m-zirconia, substitutional vanadium impurity at the zirconium site, sublattice concentration 1/8
functional: HSE06 hybrid DFT
remark: doubtful: differences from other cells or methods may come from unequal k-meshes, smearings or other settings
largest local magnetic moment (spin contribution): 0.814 μB